DFT results

With PBE, we obtain for Zr substituting for Hf in HfNb3C4 (space group R-3m) (1 in 4) a density of states within about 0.4 eV of the Fermi level of 0.336 states/eV per atom.

Calculations on a neutral H interstitial (H_i) in trigonal MoRuP (space group P31m, #157) (27 atoms per supercell) with PBE (remark: doubtful) yield a density of states within about 0.4 eV of the Fermi level of 0.692 states/eV per atom.

With PBE, we obtain for C substituting for N in Al2NP (space group R-3m) (14.3% C) a density of states within about 0.4 eV of the Fermi level of 0.178 states/eV per atom.

Calculations on a neutral C-site vacancy (V_C) (next to 6 Ta) in trigonal ZrTa2C3 (space group P-3m1, #164) (24 atoms per supercell) with LDA yield a density of states within about 0.4 eV of the Fermi level of 0.299 states/eV per atom.

Calculations on Zr3Ti (space group Imm2) with WC yield a density of states within about 0.4 eV of the Fermi level of 1.257 states/eV per atom.

With r2SCAN, we obtain for a P atom occupying a Sb lattice site (P_Sb) in aurostibite (AuSb2) (1/16 substitution) a density of states within about 0.4 eV of the Fermi level of 0.391 states/eV per atom.

With PW91, we obtain for CaCu5-type SrCu5 (space group P6/mmm, #191) a density of states within about 0.4 eV of the Fermi level of 0.412 states/eV per atom.

Calculations on a Nb atom occupying a Ti lattice site (Nb_Ti) in tetragonal TiTaC2 (space group P4/mmm, #123) (1/8 substitution) with PBEsol yield a density of states within about 0.4 eV of the Fermi level of 0.299 states/eV per atom.